Formula & Space group & Functional & Result \\
\hline
Y₃CeS₆ & P2₁/m, No. 11 & r2SCAN & electron m* (∥ b) 0.52 m0; me* (5° from c*) 0.95 m0; effective mass of electrons at an angle of 5° to the crystallographic a axis 1.7 m0 \\
SrV2O6 & C2/m & r2SCAN & electron m* (∥ b) 1.5 m0; electron effective mass at 5° from [101] 3.2 m0; electron effective mass at 19° from [10−1] 39 m0 \\
La₂CF₂ & P-3m1, No. 164 & r2SCAN & electron eff. mass (ab plane) 0.67 m0; c-axis electron effective mass 0.93 m0 \\
Sn₄SeS₃ & Pm, No. 6 & r2SCAN+rVV10 & electron m* (∥ b) 0.20 m0; effective mass of electrons at an angle of 2° to the crystallographic a axis 0.23 m0; me* (2° from c*) 0.57 m0 \\
MnCu₂SiS₄ & I-42m, No. 121 & r2SCAN & electron eff. mass (ab plane) 4.3 m0; c-axis electron effective mass 10 m0 \\
GaNiFrF₆ & Imma, No. 74 & r2SCAN+U & electron m* (∥ b) 0.50 m0; c-axis electron effective mass 0.53 m0; effective electron mass in the a direction 0.60 m0 \\
Ba2MnPaS5 & Cmc21 & r2SCAN+rVV10 & c-axis electron effective mass 0.54 m0; effective electron mass in the a direction 0.68 m0; electron m* (∥ b) 1.4 m0 \\
Cr₂Mn₃O₈ & C2/m, No. 12 & r2SCAN+U & electron m* (∥ b) 2.3 m0; electron effective mass at 17° from [10−1] 3.2 m0; electron effective mass at 16° from [101] 18 m0 \\